DFT results

| Formula | Symmetry | Case | Method | Bader charge of B [e] | Bader volume of B [Å³] |
|---|---|---|---|---|---|
| MoP | P-6m2, #187 | V_P–B complex, B next to 6 Mo | DFT (r2SCAN) | -0.72 | 11.0 |
| NbC | Fm-3m, #225 | V_C–B complex, B next to 6 Nb | DFT (r2SCAN) | -1.52 | 11.4 |